DFT results

hydroxylated monoclinic HfO2(001), with 7.6 bridging OH per nm², then modified (OH replaced by Br: 5.7 per nm²), recoil ejection of HfBr from the surface, kick along the outward normal to the group HfBr as a whole with ligands that it shared with its neighbours, which has 4 Hf-O, 1 Hf-Br and 1 Br-Hf bonds to the surface and whose Hf lies 2.67 Å below the highest atom, 1.06 nm² cell at 0 K, one trajectory after a recoil of 15.82 eV / r2SCAN molecular dynamics (remark: may be off, as the trajectory didn't conserve energy well) / polar ejection angle θ of HfBr2O at the moment of escape 18 degrees / surface-parallel component of the HfBr2O translational energy at escape 0.11 eV / rovibrational kinetic energy of HfBr2O as it clears the surface 2.41 eV / slab KE as the HfBr2O fragment clears the surface 3.29 eV / maximum slab-atom displacement d_max as the HfBr2O clears the surface 2.11 angstrom
additional vanadium atom in the amorphous Ti42Si8N50 matrix, inserted into the largest voids, then relaxed, average over sites / PBEsol on r2SCAN geometries (remark: the same calculation in r2SCAN missed its lab check; a learned potential made the glass; single hops understate the barrier to diffusion) / activation energy of the lowest-barrier elementary jump 1.59 eV / solution energy at the transition state of the lowest-barrier hop (bulk V reference) 0.74 eV
aqueous conversion of [Y(C4H5O6)(H2O)6]²⁺ (dodecahedral, singlet, ligand bound by 1 alcohol OH and 1 carboxyl O, protonated at alcohol O, carboxyl O and coordinated alcohol O) to [Y(C4H5O6)(H2O)5]²⁺ (dodecahedral, singlet, ligand bound by 2 alcohol OH and 1 carboxyl O, protonated at carboxyl O and coordinated alcohol O ×2), balanced by liquid water; ligand, in any protonation state: L-tartrate / r2SCAN-D4/SMD//B3LYP-D4 with no outer waters (remark: not checked against measurements) / standard Gibbs energy change (ΔG°, 25 °C) 20.4 kJ/mol
Ga dangling bond (backed by three N) with Mg in place of the Ga near the interface of Al2O3 on Al0.25Ga0.75N(0001), in the Al0.25Ga0.75N, 0.8 Å away from interface 1 with Al2O3, gallium face (0001) / r2SCAN (remark: one site in one model; not checked against measurements) / passivation reaction energy (negative if exothermic) exchanging atoms with hcp Mg and α-Ga (Fermi level at mid-gap of Al0.25Ga0.75N) -1.07 eV
amorphous In-Ga-Zn-O (In:Ga:Zn = 1:1:2), O atom (bonded to 1 In, 2 Ga and 1 Zn; 3.92 Å from the defect) at an O vacancy with one H 4.3 Å away (charge -1; as H on metal; the missing O was bonded to 2 In and 2 Zn; the metals nearest to the vacant site are In at 1.7 Å, Zn at 1.9 Å, Zn at 2.0 Å, Zn at 2.6 Å and Zn at 3.3 Å) / r2SCAN (remark: such values missed their lab check; a learned potential made the glass; it may ionize in a larger cell; metals trap two of the electrons, and in HSE06 such forms are almost never as stable as charge +1; includes a lasting rearrangement of the glass) / electric quadrupole coupling constant C_Q of the O-17 nucleus 2.86 MHz / asymmetry parameter η of the electric field gradient tensor 0.40
the reaction PtO(cod)* → PtO* + cod* on Pt(111), cod: 1,5-cyclooctadiene / optB88-vdW//rev-vdW-DF2 (remark: this method puts whole depositions too far uphill) / reaction energy E_rxn, non-interacting separate adsorbates 0.61 eV
the reaction CHOH* → COH* + H* on Al-terminated D023-ZrAl3(110) / RPBE//rev-vdW-DF2 / forward barrier Ea,fwd, referenced to the adsorbed reactant 1.26 eV
wurtzite ZnO (P63mc), Rh on Zn's site, charge +1, spin 1, about C3v symmetry, nucleus: Rh with 5 O at 2.04 to 2.08 Å, part of the defect and with the most spin / HSE06 (remark: transition-metal guests' couplings missed their lab check; the orbital term is left out, and may be large) / rhodium-103 principal hyperfine constant smallest in magnitude 30.1 MHz / ¹⁰³Rh principal hyperfine coupling of intermediate magnitude 30.1 MHz / rhodium-103 principal hyperfine constant largest in magnitude 105 MHz / A_iso,cp(¹⁰³Rh) 14.2 MHz